Calculated properties

Q: What does r²SCAN give for thulium iridium germanide (TmIrGe2) (space group Immm)?
A: The volumetric mass density is 11.35 g/cm3, the formation energy with respect to competing phases is -15 meV/atom and the Fermi-level density of states is 0.31 per eV per atom.

Q: What does r2SCAN+rVV10 give for Br3RbXe (space group P213)?
A: The volumetric mass density is 3.61 g/cm3, the formation energy with respect to competing phases is 144 meV/atom and the cohesion energy is 1.80 eV per atom.

Task: estimate the r2SCAN+U+rVV10 result for iron titanium iodide (Fe2TiI6) (space group C2/m).
Answer: volumetric mass density 5.14 g/cm3 and formation energy with respect to competing phases 3 meV/atom

Task: estimate the r²SCAN result for barium manganese oxide (BaMn2O3) (space group Immm).
Answer: volumetric mass density 5.85 g/cm3 and cohesion energy 5.08 eV per atom

Q: What does GGA-PBE give for potassium tantalum sulfide (K3TaS4) (space group I-43m)?
A: The volumetric mass density is 2.91 g/cm3, the formation energy with respect to competing phases is 35 meV/atom and the cohesion energy is 4.13 eV per atom.

Task: estimate the r²SCAN result for yttrium hafnium niobium oxide (YHf2NbO8) (space group C2).
Answer: volumetric mass density 7.88 g/cm3, formation energy with respect to competing phases 52 meV/atom and cohesion energy 7.41 eV per atom

Task: estimate the GGA-PBE result for BCsH4O4 (space group P4/n).
Answer: volumetric mass density 3.04 g/cm3 and cohesion energy 4.39 eV per atom

Q: What does GGA-PBE give for titanium arsenide (TiAs) (space group Fm-3m)?
A: The volumetric mass density is 5.84 g/cm3, the cohesion energy is 4.95 eV per atom and the Fermi-level density of states is 0.81 per eV per atom.

Q: What does GGA-PBE give for AsBaSbZn (space group P4/nmm)?
A: The volumetric mass density is 5.95 g/cm3, the formation energy with respect to competing phases is 9 meV/atom, the cohesion energy is 2.87 eV per atom and the Fermi-level density of states is 0.12 per eV per atom.

Task: estimate the r2SCAN+rVV10 result for potassium silver palladium chloride (KAgPdCl6) (space group R3).
Answer: volumetric mass density 3.43 g/cm3, formation energy with respect to competing phases 58 meV/atom and cohesion energy 2.83 eV per atom

Task: estimate the r²SCAN result for As3Sb2Th2U (space group P4/nmm).
Answer: volumetric mass density 9.10 g/cm3, formation energy with respect to competing phases 28 meV/atom, cohesion energy 5.02 eV per atom and Fermi-level density of states 0.24 per eV per atom

Q: What does r²SCAN give for ordered Rb0.5Na0.5VO3 (space group P-4)?
A: The volumetric mass density is 2.40 g/cm3 and the cohesion energy is 5.28 eV per atom.

Task: estimate the r²SCAN result for lithium terbium sulfide (LiTbS2) (space group R-3m).
Answer: volumetric mass density 4.64 g/cm3 and formation energy with respect to competing phases -50 meV/atom

Task: estimate the rev-vdW-DF2 result for Tl3Zr2Br9 (space group P63/m).
Answer: volumetric mass density 5.65 g/cm3 and formation energy with respect to competing phases 25 meV/atom

Q: What does r2SCAN+rVV10 give for thallium mercury tin sulfide (Tl2HgSnS4) (space group I-42m)?
A: The volumetric mass density is 6.98 g/cm3, the formation energy with respect to competing phases is 15 meV/atom and the cohesion energy is 3.09 eV per atom.
Experiment gives it a density of 6.876 g/cm³ (tetragonal, calculated from X-ray cell).

Q: What does r2SCAN+rVV10 give for Bi2ILuO4 (space group P4/mmm)?
A: The volumetric mass density is 9.11 g/cm3, the formation energy with respect to competing phases is -41 meV/atom and the cohesion energy is 4.94 eV per atom.

Q: What does r²SCAN give for lithium barium fluoride (LiBaF3) (space group P63/mmc)?
A: The volumetric mass density is 5.27 g/cm3 and the cohesion energy is 5.02 eV per atom.
In the lab, LiBaF3 (Pm-3m) shows a density of 5.24 g/cm³ (single crystal).

Task: estimate the r²SCAN result for intermetallic TiCo2Be (space group Fm-3m).
Answer: volumetric mass density 6.82 g/cm3, formation energy with respect to competing phases -44 meV/atom, cohesion energy 4.83 eV per atom and Fermi-level density of states 0.08 per eV per atom

Q: What does r²SCAN give for YFe4Co8 (space group I4/mmm)?
A: The volumetric mass density is 8.04 g/cm3, the cohesion energy is 4.76 eV per atom and the Fermi-level density of states is 0.871 per eV per atom.

Task: estimate the GGA-PBE result for intermetallic ScIr3 (space group P63/mmc).
Answer: volumetric mass density 16.75 g/cm3, formation energy with respect to competing phases 62 meV/atom, cohesion energy 7.07 eV per atom and Fermi-level density of states 0.87 per eV per atom

Task: estimate the r²SCAN result for RbAgO (space group I4/mmm).
Answer: volumetric mass density 4.75 g/cm3, formation energy with respect to competing phases -71 meV/atom and cohesion energy 3.01 eV per atom

Q: What does r²SCAN give for lutetium cobalt arsenide (LuCo4As2) (space group P42/mnm)?
A: The volumetric mass density is 9.66 g/cm3, the formation energy with respect to competing phases is 100 meV/atom, the cohesion energy is 4.58 eV per atom and the Fermi-level density of states is 0.60 per eV per atom.

Q: What does r2SCAN+rVV10 give for EuInBS4 (space group P-42c)?
A: The volumetric mass density is 4.60 g/cm3, the formation energy with respect to competing phases is 66 meV/atom and the cohesion energy is 4.49 eV per atom.

Task: estimate the GGA-PBE result for lead selenide (PbSe) (space group I4/m).
Answer: volumetric mass density 6.06 g/cm3, formation energy with respect to competing phases 95 meV/atom and cohesion energy 3.25 eV per atom
In experiments on PbSe (Fm-3m), the density is 8.15 g/cm³ (300 K) and the cohesive energy is 2.71 eV per atom (heats of formation).

Q: What does r2SCAN+rVV10 give for palladium chloride (PdCl3) (space group C2/m)?
A: The volumetric mass density is 4.10 g/cm3, the formation energy with respect to competing phases is 42 meV/atom and the cohesion energy is 2.69 eV per atom.

Task: estimate the r²SCAN result for BSiTa3Ti (space group Aem2).
Answer: volumetric mass density 11.94 g/cm3, formation energy with respect to competing phases 78 meV/atom, cohesion energy 7.16 eV per atom and Fermi-level density of states 0.49 per eV per atom

Task: estimate the GGA-PBE result for lithium gallium oxide (LiGaO2) (space group P4/mmm).
Answer: volumetric mass density 5.21 g/cm3, formation energy with respect to competing phases 233 meV/atom and cohesion energy 4.40 eV per atom
Experiment gives LiGaO2 (orthorhombic, Pna21) a density of 4.175 g/cm³.

Task: estimate the GGA-PBE result for B2O8V3 (space group R3m).
Answer: volumetric mass density 4.59 g/cm3, formation energy with respect to competing phases 107 meV/atom, cohesion energy 6.36 eV per atom and Fermi-level density of states 0.31 per eV per atom

Task: estimate the r²SCAN result for molybdenum nickel arsenide (MoNiAs) (space group P-62m).
Answer: volumetric mass density 9.51 g/cm3, formation energy with respect to competing phases 44 meV/atom, cohesion energy 4.59 eV per atom and Fermi-level density of states 0.82 per eV per atom

Q: What does r2SCAN+rVV10 give for AgBPb2S4 (space group I-42m)?
A: The volumetric mass density is 6.68 g/cm3, the formation energy with respect to competing phases is 132 meV/atom and the cohesion energy is 3.90 eV per atom.

Q: What does r²SCAN give for intermetallic Y2Co2Al (space group Immm) (NSP calculation)?
A: The volumetric mass density is 5.84 g/cm3, the cohesion energy is 4.49 eV per atom and the Fermi-level density of states is 0.85 per eV per atom.

Q: What does rev-vdW-DF2 give for thallium hafnium bromide (Tl3Hf2Br9) (space group P63/m)?
A: The volumetric mass density is 6.37 g/cm3 and the formation energy with respect to competing phases is 59 meV/atom.